Calculated properties

formula & symmetry & case & functional & remark & maximum zone-center phonon frequency (no LO-TO splitting) [1/cm] \\
\hline
SnGeSi & C2/m & -2.4% biaxial strain in the (100) plane & PET-OMAD-S (machine-learned potential) & without LO-TO splitting & 459 \\
Au6TeSe6 & R-3m & - & SevenNet-l3i5 (machine-learned potential) & without LO-TO splitting & 195 \\
monoclinic ordered In0.75Ga0.25P0.75As0.25 & No. 6 & -2.25% biaxial strain parallel to (001), zero out-of-plane strain & HSE06 & without LO-TO splitting & 371 \\
monoclinic Sr2ThLi2S5 & No. 12 & - & r2SCAN & without LO-TO splitting & 399 \\